Ba2Fe2O5 in Ama2 / r2SCAN / magnetic moment per atom: 0.0 μ_B/atom
PdPS (palladium phosphide sulfide) in Pbcn, No. 60 / HSE06 / theoretical bandgap: 1.8 eV; vs experiment: optical gap = 1.38 eV (single crystal, 298 K, optical transmission)